Q: What does r²SCAN+rVV10 give for the (001) surface of Rb2ZnI4 (space group P21/m) (ending in Rb over I)?
A: The vertical relaxation of surface rubidium (negative towards the centre of the slab) is -0.54 Å.

Q: What does r2SCAN give for orthorhombic O11 P1 W3(001) (space group P2₁2₁2₁) (O-terminated, with WO, O, O and WO beneath)?
A: The vertical relaxation of surface oxygen (negative towards the centre of the slab) is 0.61 Å.